Calculated properties

formula, space group, functional, result
hexagonal RbLi7Ge8 (rubidium lithium germanide), #186, r²SCAN, nearest neighbours (Ge–Ge) 2.49 Å; nearest neighbours (Li–Ge) 2.56 Å; nearest neighbours (Rb–Li) 3.53 Å
orthorhombic K3Cu3Th2S7 (potassium copper thorium sulfide), #63, r²SCAN, nearest neighbours (Cu–S) 2.32 Å; nearest neighbours (Th–S) 2.77 Å; nearest neighbours (K–S) 3.14 Å
Y3GeOS, P21/m, r²SCAN, nearest neighbours (Y–O) 2.23 Å; nearest neighbours (Y–S) 2.78 Å; nearest neighbours (Y–Ge) 2.84 Å
monoclinic TlSe2Cl6, #15, r²SCAN+rVV10, nearest neighbours (Se–Cl) 2.22 Å; nearest neighbours (Tl–Cl) 3.07 Å
KTl3Ce2Se6, C2/m, r²SCAN+rVV10, nearest neighbours (Ce–Se) 2.69 Å; nearest neighbours (Tl–Se) 3.14 Å; nearest neighbours (K–Se) 3.18 Å
tetragonal intermetallic LaTi2Pt2, #139, r²SCAN, nearest neighbours (Ti–Pt) 2.56 Å; nearest neighbours (La–Pt) 3.40 Å
tetragonal RbMg4Bi2Sb (rubidium magnesium bismuth antimonide), #123, r²SCAN+rVV10, nearest neighbours (Mg–Bi) 2.88 Å; nearest neighbours (Mg–Sb) 2.99 Å; nearest neighbours (Rb–Bi) 3.98 Å
cubic SrMo4O12 (strontium molybdenum oxide), #229, r²SCAN+U, nearest neighbours (Mo–O) 1.92 Å; nearest neighbours (Sr–O) 2.67 Å
monoclinic K2SrMnCl6 (potassium strontium manganese chloride), #14, r²SCAN+U+rVV10, nearest neighbours (Mn–Cl) 2.53 Å; nearest neighbours (Sr–Cl) 2.84 Å; nearest neighbours (K–Cl) 3.10 Å
orthorhombic intermetallic Sr3Ni3Cu, #63, r²SCAN, nearest neighbours (Ni–Ni) 2.45 Å; nearest neighbours (Ni–Cu) 2.51 Å; nearest neighbours (Sr–Ni) 2.89 Å
triclinic intermetallic Nb3VMn8, #1, r²SCAN, nearest neighbours (Mn–Mn) 2.40 Å; nearest neighbours (V–Mn) 2.78 Å; nearest neighbours (Nb–Mn) 2.79 Å
monoclinic intermetallic Ca2ScPt2, #15, r²SCAN, nearest neighbours (Sc–Pt) 2.61 Å; nearest neighbours (Ca–Pt) 3.02 Å
tetragonal Ti2TaZnC (titanium tantalum zinc carbide), #123, r²SCAN, nearest neighbours (Ti–C) 2.07 Å; nearest neighbours (Ta–C) 2.13 Å; nearest neighbours (Ta–Zn) 2.93 Å
monoclinic intermetallic Sr2RhAg, #11, r²SCAN, nearest neighbours (Rh–Ag) 2.73 Å; nearest neighbours (Sr–Rh) 3.16 Å
orthorhombic YScNi2Si4 (yttrium scandium nickel silicide), #38, r²SCAN, nearest neighbours (Ni–Si) 2.18 Å; nearest neighbours (Sc–Si) 2.93 Å; nearest neighbours (Y–Si) 2.96 Å
hexagonal intermetallic W4Mn3, #191, r²SCAN, nearest neighbours (Mn–Mn) 2.42 Å; nearest neighbours (W–W) 2.43 Å
tetragonal intermetallic MnRh14Cu, #123, r²SCAN, nearest neighbours (Mn–Rh) 2.68 Å; nearest neighbours (Rh–Cu) 2.68 Å; nearest neighbours (Rh–Rh) 2.68 Å
tetragonal intermetallic Pd6CuZn2, #136, r²SCAN, nearest neighbours (Pd–Cu) 2.53 Å; nearest neighbours (Pd–Zn) 2.61 Å
trigonal intermetallic Mg2ZrPd3, #164, r²SCAN, nearest neighbours (Mg–Pd) 2.72 Å; nearest neighbours (Zr–Pd) 2.72 Å
hexagonal La3NbSb5 (lanthanum niobium antimonide), #193, r²SCAN+rVV10, nearest neighbours (Nb–Sb) 2.90 Å; nearest neighbours (Sb–Sb) 3.13 Å; nearest neighbours (La–Sb) 3.23 Å
monoclinic K3ThCl7 (potassium thorium chloride), #8, r²SCAN+rVV10, nearest neighbours (Th–Cl) 2.75 Å; nearest neighbours (K–Cl) 3.04 Å
orthorhombic K3LuP2 (potassium lutetium phosphide), #72, r²SCAN+rVV10, nearest neighbours (Lu–P) 2.68 Å; nearest neighbours (K–P) 3.22 Å
rhombohedral intermetallic Ir2PdSn4, #166, r²SCAN, nearest neighbours (Ir–Sn) 2.64 Å; nearest neighbours (Ir–Pd) 2.77 Å
orthorhombic intermetallic NbV6Mo, #38, r²SCAN, nearest neighbours (V–Mo) 2.59 Å; nearest neighbours (V–V) 2.59 Å; nearest neighbours (Nb–V) 2.60 Å